Simulation summary

When the reaction H2* + F* → HF* + H* on Mo(110) precovered with 7.1 F per nm² (1.12 nm² cell) is calculated with rev-vdW-DF2 (remark: the layer rearranges into a higher form than its reference, and a lower one may exist), the hydrogen–hydrogen distance in the transition structure (bond being broken) is 1.02 Å, the TS H···F distance (bond formation) is 1.18 Å, the magnitude of the imaginary vibrational wavenumber at the saddle point, slab kept rigid is 672 cm⁻¹, the q<sub>ads</sub>(TS), net Bader charge is -0.58 e and the change in forward activation energy on including zero-point energy is -0.04 eV.